Calculated properties

[r2SCAN molecular dynamics] initially adsorbate-free Mo(100) slab with N added at an areal density of 1.3 nm⁻², recoil ejection of MoN from the surface, MoN with its shared ligands kicked outward normal to the surface, its Mo bonded to 9 surface Mo atoms and its N atoms making 4 bonds to surface Mo, Mo 0.60 Å under the uppermost atom, 0.79 nm², 0 K, one run at 8.047 eV recoil, fragment being the kicked atoms carrying any ligands that held on, minus any that split away: force pulling the departing fragment back (at 190.84 fs) = 0.47 eV/Å, force pulling the departing fragment back (at 202.06 fs) = 0.24 eV/Å
[GGA-PBEsol] hydroxylated (001) face of monoclinic-phase HfO2 with bridge-bonded OH at an areal density of 7.6 nm⁻², band of the antisymmetric Hf-O stretch of O bonded to three Hf (mixed with the bend of OH bonded to three Hf; antisymmetric Hf-O stretch of OH bonded to two Hf; the 2nd highest in wavenumber of 3 such; one mode per cell) at the reacting site after the step O-H* + HfCl4 → O-HfCl3* + HCl, simulation cell of 1.1 nm² (remark: not checked against measurements; the product may have lower forms; less sure, as it couples to atoms that were held; rough, from few k-points): infrared intensity (per cell, summed over both in-plane directions) = 140 km/mol
[HISS] zinc-blende SiGe, V_{Ge}-P_{Ge} complex, ordered compound, not a random alloy, M_tot(q = 0) = 1 μB, M_tot(q = -1) = 0 μB (remark: the same atoms are lower as another defect; it has rearranged away from the named sites): mass-weighted displacement ΔQ between the charge states (0/-1) = 6.62 amu^½ Å, largest displacement of an atom between the charge states (0/-1) = 0.66 Å
[ωB97M-V//ωB97X-D3(BJ)] gas-phase ligand exchange between WOCl4 and In(CH3)3 to form WO(CH3)Cl3 and In(CH3)2Cl (remark: not checked against measurements): transition-state enthalpy at 298 K (relative to the separated reactants, singlet path, step 1 of 2) = -21.2 kJ/mol
[PBEsol (partly with r2SCAN force constants) + T-matrix and Boltzmann transport] 2H-AlN, Ti_{i} defect, defect conc. 1E20/cm3, q = +2, 2 unpaired e⁻, directional avg., excl. free-carrier scattering (remark: the same calculation in r2SCAN missed its lab check on dopants that give free carriers; the defect's scattering is probably a little low; leaves out scattering by the defect's spin or reorientation): lattice thermal conductivity at 200 K = 196 W/(m K), lattice thermal conductivity at 400 K = 104 W/(m K), lattice thermal conductivity at 600 K = 74.3 W/(m K)
[DD-r2SCAN] diamond cubic Si, Te_{Si}-Sb_{Si} complex, ground-state structure at each charge state q: relaxation volume (charge +1, Fermi level at the valence band top) = 24.1 Å³, relaxation volume (charge +1, Fermi level at the conduction band bottom) = 21.3 Å³, slope of the formation energy with tensile biaxial strain in the (001) plane (charge +1, Fermi level at the valence band top) = -188 meV/%, slope of the formation energy with tensile strain under uniaxial stress along [110] (charge +1, Fermi level at the valence band top, minimum over orientations) = -110 meV/%, slope of the formation energy with tensile strain under uniaxial stress along [110] (charge +1, Fermi level at the valence band top, maximum over orientations) = -66 meV/%
[rev-vdW-DF2//r2SCAN+rVV10] (0001) surface of α-Al2O3, hydroxylated with 15.3 bridging OH per nm², reaction O-H* + (O)2WF4* → (O)3WF3* + HF (later ligand exchange; following O-H* + WF6 → O-WF5* + HF and then O-H* + O-WF5* → (O)2WF4* + HF; the grafted W is bonded to two O and one OH of the surface), simulation cell of area 1.37 nm² (remark: not checked against measurements): reaction energy (to the separated products) = 0.85 eV, reaction energy (to the separated products, at the best site found) = 0.73 eV, reaction energy (to the adsorbed products, before desorption) = 0.37 eV, desorption energy of the gaseous product = 0.48 eV
[harmonic transition-state theory on optB88-vdW//rev-vdW-DF2] the reaction Ni(CH3CH(CH3)NCHCHNC(CH3)CH3)(iPr-dad)* → Ni(iPr-dad)* + CH3CH(CH3)NCHCHNC(CH3)CH3* on Al-terminated Ni2Al3(10-11), iPr-dad: 1,4-diisopropyl-1,4-diazabutadiene (remark: the same calculation in rev-vdW-DF2 missed its lab check on barriers; no saddle, as the path falls straight to the products; a reactant or product has no intact minimum): log10 of the backward rate constant in s⁻¹ (300 °C, per site at unit coverages) = 3.0
[PBEsol on HSE06 geometries] cubic GaAs, S_{As}-N_{As} complex, charge 0, spin 1/2, about Cs symmetry, nucleus: Ga with 1 N at 2.05 Å and 3 As at 2.48 to 2.51 Å, 3.38 Å from the atom with the most spin (remark: this charge is never the stable one; probably depends on the cell's size; the isotropic part lacks core polarization): isotropic ⁶⁹Ga hyperfine coupling a = 288 MHz, axial ⁶⁹Ga hyperfine coupling b (A∥ = a + 2b) = 4.44 MHz
[r²SCAN] amorphous InGaZnO4, Zn atom (with a share of the trapped electrons; neighbours O at 1.94, 2.02 and 2.11 Å; nearest metal Ga at 2.58 Å; 1.56 Å from the defect) at an O vacancy with one H 2.3 Å away (charge -1; as H on metal; the missing O was bonded to 1 In and 2 Ga; the metals nearest to the vacant site are Ga at 1.5 Å, Zn at 1.6 Å, Zn at 2.3 Å, Ga at 2.5 Å and Ga at 3.0 Å) (remark: such values missed their lab check; a learned potential made the glass; metals trap two of the electrons, and in HSE06 such forms are almost never as stable as charge +1): quadrupole coupling C_Q of ⁶⁷Zn = -15.3 MHz, field-gradient asymmetry η = 0.83
[r2SCAN+rVV10] Ge(100) (2×1) dimer surface, one OH and one H per dimer, OH on the same-side atom of successive dimers, reaction O-H* + InMe3 → O-InMe2* + CH4 (first ligand exchange), surface supercell of 1.28 nm²: zero-point correction to the activation barrier (from the adsorbed state) = -0.12 eV, zero-point correction to the transition-state energy (relative to the separated reactants) = -0.05 eV, zero-point correction to the adsorption energy before reaction = 0.06 eV, zero-point correction to the reaction energy (from the separated reactants to the separated products) = 0.03 eV
[ωB97M-V/SMD//B3LYP-D4] first transition state in the aqueous cleavage of the Si-Si bond of SiF3-SiH2CH3 (a cluster model of carbon-doped silicon) by water, 3 further explicit waters, in pure water, associative path; at this point: Si-O forms: Si-Si Wiberg bond order (bond to the leaving group) = 0.91, intrinsic atomic orbital charge on the central Si = 1.62 e, intrinsic atomic orbital charge on the leaving Si = 0.57 e, Si-O Wiberg bond order (forming bond) = 0.23
[DD-PBE0 on HSE06 geometries] zinc-blende InP (space group F-43m), Si_{P} defect, charge 0, spin 1/2, about Cs symmetry, nucleus: P with 4 In at 2.55 to 2.57 Å, 4.16 Å from the atom with the most spin (remark: sensitive to the k-mesh): net spin on the atom (in its Voronoi cell) = 0.026 electrons
[RPBE//rev-vdW-DF2] SiH2I2* → SiHI2* + H*, Ni/Si-terminated NiSi(111), 0.6 iPr-dad nm⁻² precoverage, 1.54 nm² cell, iPr-dad: 1,4-diisopropyl-1,4-diazabutadiene (remark: an adsorbed state may be short-lived; a lower path, on which other bonds change too, may exist; further bonds break past the saddle): activation barrier from the adsorbed reactant = 1.26 eV
[PBEsol ΔSCF on r2SCAN geometries] α-quartz SiO2, K_{i}-B_{Si} complex, charge 0, atom: B with 4 O at 1.43 to 1.53 Å, part of the defect (remark: such values missed their lab check, which had only other elements): core-level B 1s binding-energy shift (relative to B on Si's site at charge -1) = 1.11 eV
[B3LYP-D4/C-PCM with 12 explicit outer waters] aqueous [Sn(C6H4O2)2(H2O)2], octahedral, singlet, ligand bound by 4 phenolic O; ligand, in any protonation state: catecholate: mean bond length from Sn to the ligand's phenolic O = 2.066 Å, mean bond length from Sn to water = 2.142 Å, number of hydrogen bonds donated to the outer waters = 4, number of hydrogen bonds accepted from the outer waters = 4
[r2SCAN+rVV10//rev-vdW-DF2] SiBrI3(ads) → SiI3(ads) + Br(ads) on clean Si-terminated ZrSi2(021), axes c < a < b (remark: the same calculation in rev-vdW-DF2 missed its lab check; the surface itself rearranges; only an estimate, as no saddle converged): energy of the transition state relative to the gas-phase reactant = -0.56 eV
[HISS] monoclinic Ga2O3, Au_{Ga} defect, 6-fold O-coordinated Ga site, mean distance 2.00 Å, total magnetic moment 1 μB for q = +1 and 0 μB for q = 0 (remark: the host also self-traps holes; such values missed their lab check): vertical emission energy if radiative (hole capture at charge 0) = 1.21 eV, vertical photoionization energy (hole release from charge +1) = 3.78 eV
[r²SCAN] interstitial hydrogen in amorphous gallium tin oxide (Ga:Sn = 1:1), q = +1, hydroxyl site: O coordinated by Sn (2.09 Å), Sn (2.17 Å), Ga (2.25 Å), next O 1.68 Å away from H (remark: a learned potential made the glass; this method's wavenumbers just missed their lab check): harmonic O-H stretch wavenumber = 3093 cm-1, O-H bond length = 0.997 Å, Bader charge of H = 0.64 e
[HSE06 ΔSCF on r2SCAN+rVV10 geometries] (111) facet of In2O3 in the bixbyite structure, hydroxylated to 3.4 bridging OH per nm², N atom (in C4H13N2OSn; bonded to 2 C and Sn, and to In of the surface) of the adsorbed product of the step O-Sn(NMe2)3* + H2O → O-Sn(NMe2)2(OH)* + HNMe2 (earlier: Sn(NMe2)4 binds at O-H and loses NMe2 as HNMe2), surface coverage 0.56 nm⁻² (remark: its lab check passed, but had no case like this; the product may have lower forms): core-level N 1s binding energy (from the vacuum level of the adsorbate-free surface, calibrated to one measured line) = 402.64 eV
[RPBE//rev-vdW-DF2] cyclo[CH2CH2CHCHCH2CHCHCH]* on Al/Cu-terminated η2 CuAl (001) (cell axes b < c < a) (remark: the same calculation in rev-vdW-DF2 missed its lab check): formation energy (against CH4(g) and H2(g)) = 9.72 eV
[r2SCAN with HSE06 band edges] magnesium zinc selenide (MgZn7Se8) (space group F-43m), C_{Mg} defect, chemically ordered alloy: zero phonon line (hole capture at charge 0) = 1.37 eV, relaxation energy (hole capture at charge 0) = 0.51 eV, mean phonon energy (hole capture at charge 0) = 18 meV, lower bound on the Huang Rhys factor (hole capture at charge 0) = 28.2, classical barrier to nonradiative capture (hole capture at charge 0) = 0.36 eV, emission width at 300 K (hole capture at charge 0) = 0.39 eV
[rev-vdW-DF2//r2SCAN+rVV10] MgF2(110), ligand transfer F* + BCl3 → Cl* + BFCl2, which hands Cl to a top Mg atom (originally bonded to 5 F; already with 1 Cl in place of as many F), 1.58 nm² cell (remark: not checked against measurements): adsorption energy before reaction (negative if bound) = -0.78 eV, reaction energy (from the separated reactants to the adsorbed products, before desorption) = -0.10 eV
[r2SCAN ΔSCF on r2SCAN+rVV10 geometries] clean W(110), surface W atom (bonded to 10 W, and to 2 C and Ru of the adsorbate; level with the adsorbate-free surface's top heavy atom) beside the adsorbed product of the step Ru(dmbd)(CO)3 → Ru(dmbd)(CO)2* + CO* (dmbd = 2,3-dimethylbutadiene), surface coverage 0.88 nm⁻² (remark: its lab check passed, but had no case like this; the product may have lower forms): core-level W 4f7/2 binding energy (from the Fermi level, calibrated to one measured line) = 31.22 eV, core-level W 4f7/2 binding-energy shift (relative to the substrate's own line) = -0.17 eV, initial-state part of the W 4f7/2 shift (relative to the substrate's own line) = -0.13 eV, final-state (screening) part of the W 4f7/2 shift (relative to the substrate's own line) = -0.04 eV
[LAK on r2SCAN geometries] Ga-doped wurtzite CdSe (P6₃mc) with 6.25% of the Cd sites replaced by Ga (1.1×10²¹ cm⁻³), periodically repeated neutral impurity, at the pure host's r2SCAN+rVV10 lattice constants, SOC not included (remark: not checked against measurements): shift of the valence band edge on doping (aligned at the host's cores) = -0.056 eV, spectral weight kept by the valence band edge = 92 %, share of the valence band edge on Ga = 0.2 %, shift of the conduction band edge on doping (aligned at the host's cores) = -0.287 eV, spectral weight kept by the conduction band edge = 83 %, share of the conduction band edge on Ga = 14 %
[PBEsol ΔSCF on r2SCAN+rVV10 geometries] pristine anatase TiO2(101), Si atom (bonded to O and 3 C) of intact adsorbed SiMe3(OMe), surface coverage 0.86 nm⁻² (remark: its lab check passed, but had no case like this): core-level Si 2p3/2 binding energy (from the vacuum level of the adsorbate-free surface, calibrated to one measured line) = 106.63 eV
[harmonic transition-state theory on RPBE//rev-vdW-DF2] reaction NiCp(NO)* → Ni(NO)* + (Cp)* on Si-terminated NiSi2(111) precovered with 7.8 Cl per nm², A = 1.15 nm² (remark: the surface itself rearranges; the layer rearranges into a higher form than its reference, and a lower one may exist; any barrier to entering the layer is left out; only an estimate, as no saddle converged; may be too fast, as any rise to the separated fragments isn't counted): log10 of the reaction probability per collision from the gas (300 °C, if the layer doesn't block it) = -33.8
[r²SCAN] Mo-atom interstitial in amorphous SiCN:H film material with hydrogen concentration of 21 at.%, charge state q = +3, lowest-energy site per supercell, averaged over supercells (remark: the glass is a bond-switching model; the guest binds to a flaw of the glass in some cells): Bader charge of Mo = 1.51 e, net spin moment = 2 μB
[r²SCAN] hafnium zirconium oxide (HfZrO4) (space group Pc), Au_{Hf} defect, overall spin moment 0 μB when the defect charge is -1, 1 μB when it is -2 (remark: such energies were too low in their lab check): vertical emission energy if radiative (electron capture at charge -1) = 1.00 eV, vertical photoionization energy (electron release from charge -2) = 3.24 eV
[TASK] N on Si's site near the interface of pseudomorphic Si0.75Ge0.25 on Si(001), 3.7 Å into the Si from interface 1, at a site bonded to 4 Si (remark: one site in one model; the same calculation in HSE06 missed its lab check): transition level above valence band of Si0.75Ge0.25 (0/-1) = 0.53 eV
[r2SCAN-D4/SMD//B3LYP-D4] Al–P bond cleavage in Al(OH)2(H2O)-PH2 (a cluster model of AlP) by H3PO4 in aqueous solution, pathway with the entering group first bound to the metal, at 1 M etchant with 3 more explicit waters (remark: this method missed its lab check; the change with temperature is unreliable; the metal has fewer neighbors than in many solids, so may react far more easily than its film; the metal may hold too few waters; ωB97M-V's barriers on metals are below measured ones): log10 of the Eyring rate per bond in s⁻¹ (80 °C, 1 mol/L of etchant) = 10.0, log10 of the Eyring rate per bond in s⁻¹ (160 °C, 1 mol/L of etchant) = 10.5
[r2SCAN+rVV10 with HSE06 band edges] AlSb (space group F-43m), Ba on Al's site (remark: spin-orbit coupling matters here, and is left out; this method missed its lab check): transition level above valence band (0/-1) = 0.85 eV, transition level below conduction band (0/-1) = 0.90 eV